Computed values

At the r2SCAN meta-GGA level, the (110) surface of Mg6Sn2NH [Fm-3m] shows a surface energy of 0.81 J/m2.
According to r2SCAN meta-GGA, Al2SiSe [I-42d] has a shear modulus of 36 GPa and a Young's modulus of 91 GPa.
According to r2SCAN meta-GGA, lithium strontium orthophosphate [P63] has a volume of 12.8 Å³/atom.
According to a fit to the RPA's screening (on r²SCAN's bands), magnesium dicarbide [P42/mnm] has an inverse range of the screening of 1.33 Å⁻¹.
According to r2SCAN meta-GGA, the (112) surface of CaCo2Ni2 [I4/mmm] has a surface energy of 1.26 J/m2.
According to r²SCAN+D3, PtRhTe3 [P63mc] has a bulk modulus of 76 GPa.
According to r2SCAN meta-GGA, the (111) surface of Hf3CN [C2/m] has a surface energy of 2.64 J/m2.
According to r2SCAN meta-GGA, the (331) surface of Dy2RhAg [Fm-3m] has a surface energy of 1.17 J/m2.
At the r2SCAN meta-GGA level, the (11-1) surface of Cu2HgSiTeS3 [Cm] (remark: may be polar) shows a surface energy of 0.41 J/m2.
At the r2SCAN meta-GGA level, the (10-11) surface of LiLa2Mg16 [R3m] shows a surface energy of 0.83 J/m2.
According to r2SCAN meta-GGA, Li4C4Bi [R-3m] has a shear modulus of 36 GPa and a Young's modulus of 92 GPa.
According to r2SCAN meta-GGA, Ti7MnFe16Si8 [R3m] has a shear modulus of 161 GPa and a Young's modulus of 397 GPa.
At the r2SCAN meta-GGA level, CaAl2SiS6 [Cmce] shows a density of 2.28 g/cm³ and a cohesive energy of 4.51 eV/atom.
According to r²SCAN0, scandium(III) oxide [C2/m] has a net magnetic moment of 0.00 μB/atom.
At the r2SCAN meta-GGA level, the (10-11) surface of LiCaPO4 [P31c] (another cut) shows a surface energy of 0.87 J/m2.
According to r²SCAN+rVV10, Li2CdZnBi2 [P-4m2] has a density of 6.87 g/cm³, an energy above competing phases of 22 meV/atom, a cohesive energy of 2.18 eV/atom and a states at Fermi level of 0.00 per eV per atom.